Computed values

Cd2ZnMg3Te6 (Cm, #8) by PBEsol → K_0 40 GPa
ordered PbS0.5Se0.5 (R-3m, #166), Pb_Se (q = 0), 52-atom supercell by PBEsol → mean outward displacement of first-shell atoms from the defect site 0.054 Å, largest displacement of a host atom 0.059 Å
NiCoB2 (Amm2, #38), V_Ni (q = 0), 24-atom supercell by PBEsol → mean outward displacement of first-shell atoms from the defect site -0.042 Å, largest displacement of a host atom 0.112 Å
TiO2 (C2221, #20), H_O (site 3 of 3), on 1 of 24 sublattice sites by r2SCAN → total magnetization of the cell 0.999 μB, maximum site-projected spin moment 0.154 μB
WTi (Cmmm, #65) by rev-vdW-DF2 → near-Fermi-level density of states (DOS, window half-width ≈ 0.2 eV) 1.395 states/eV per atom, Fermi-surface average of v_F 4.107 10⁵ m/s
ordered In0.5Al0.5N (Cm, #8), ε_biaxial = +1%, strain plane (10-10) in the ordered-cell basis by PBEsol → lattice constant a 5.674 Å, b-axis length 3.340 Å, c lattice constant 5.503 Å
Sn2Si4CGe5 (P1, #1), Ge_i (q = 0), 24-site supercell, all Δμ = 0 relative to the elemental phases by PET-OMAD-S (machine-learned potential) → defect formation energy 2.6 eV
rock-salt NbC by WC → near-Fermi-level density of states (DOS, window half-width ≈ 0.2 eV) 0.359 states/eV per atom, Fermi-surface average of v_F 8.231 10⁵ m/s
Cd3Hg3S3Te2Se (P31m) by PET-OMAD-S+D3(BJ) (machine-learned potential) → highest zone-center phonon frequency of the computed cell 269.9 cm⁻¹, alloy formation enthalpy from the P3m1 parent compounds CdHgSSe and CdHgSTe -1.476 meV/atom
ordered Sn0.875Si0.125 (I-42m, #121) by PBEsol → near-Fermi-level density of states (DOS, window half-width ≈ 0.4 eV) 0.460 states/eV per atom
LaLiSb2 (P4/nmm, #129), Ba_La, on 1 of 8 sublattice sites by PBEsol → near-Fermi-level density of states (DOS, window half-width ≈ 0.4 eV) 0.302 states/eV per atom
AlCl3 (C2/m, #12), ultrathin sheet, number of layers: 2 by PBE+D3(BJ) → ionization potential 7.8 eV
TaLi4KO5 (P-1, #2) by mBJ (remark: doubtful) → m_h* (harmonic average over directions) 2.774 m_0
Al4ZnNi (I422, #97), Ag_Zn, on 1 of 4 sublattice sites by optB88-vdW → near-Fermi-level density of states (DOS, window half-width ≈ 0.4 eV) 0.382 states/eV per atom
SnSb2Se2Te2 (R3m), sheet, 1 layer by LDA → CBM effective mass 0.11 m_0
HfTi2GeO8 (P2/m), F substituting for O (next to 1 Ge and 2 Ti), 1 in 16 by PBEsol (remark: doubtful: the moment doesn't fit the electron count, so bands are partly filled on this k-mesh) → total magnetization of the cell 0.754 μB, maximum site-projected spin moment 0.266 μB
ordered Ge1.5Si1.5N4 (Pm, #6), V_N (q = 0) (site 2 of 8), 28-site supercell, all Δμ = 0 relative to the elemental phases by PBEsol → defect formation energy 3.3 eV
AlGa2PAs2 (Imm2, #44) by PBE → lowest ω_opt(Γ) (< 0 if imaginary) 73.23 cm⁻¹
alpha-Bi2Se3, ultrathin sheet, number of layers: 3 by HSE06@PBE → ionization potential 5.7 eV
ordered FeSe0.5Te0.5 (11-20) surface (P-6m2, #187), 8.0 Å thick film by PBE → near-Fermi-level density of states (DOS, window half-width ≈ 0.2 eV) 1.404 states/eV per atom, spin polarization around the Fermi energy -33.65 %, maximum site-projected spin moment 2.875 μB
VTi2C3 (001) surface (Immm, #71), 18.0 Å thick film by rev-vdW-DF2 (remark: doubtful: it includes the strain energy of another functional's geometry) → surface formation energy 3.8 J m-2
Ga3In3P3Sb2As (Cm, #8) by PET-OMAD-S (machine-learned potential) → G_VRH 28.31 GPa, Hill-averaged Young's modulus 72.85 GPa, highest zone-center phonon frequency of the computed cell 338.4 cm⁻¹, alloy formation enthalpy from the P1 parent compounds InGaPAs and InGaPSb -6.429 meV/atom, Poisson's ratio ν_H in the Hill approximation 0.287, theoretical Vickers hardness (H_v, empirical model) 4.275 GPa
Al2GaScO6 (R3, #146) by PBEsol → G_VRH 109.7 GPa, Hill-averaged Young's modulus 280.4 GPa, highest zone-center phonon frequency of the computed cell 698.0 cm⁻¹, alloy formation enthalpy from the R3c parent compounds ScAlO3 and GaAlO3 16.66 meV/atom, Poisson's ratio ν_H in the Hill approximation 0.278, aggregate compressional wave velocity V_P 8.777 km s⁻¹
ordered Ta0.25Nb0.75O2 (Cmmm, #65), V_Nb (q = 0) (site 1 of 2), 24-atom supercell by PBE → near-Fermi-level density of states (DOS, window half-width ≈ 0.4 eV) 0.208 states/eV per atom